Simulation summary

[r2SCAN+rVV10] layered hexagonal (held flat) Al0.67Sc0.33N with Be on 2.08% of the cation sites and O on 2.08% of the anion sites, stress-free, one quasi-random Al31Sc16BeN47O cell: Al effective coordination number = 4.6, mean bond distance of Al to its bonded neighbours = 1.974 Å, Sc effective coordination number = 4.8, mean bond distance of Sc to its bonded neighbours = 2.105 Å, Be effective coordination number = 2.0, mean bond distance of Be to its bonded neighbours = 1.693 Å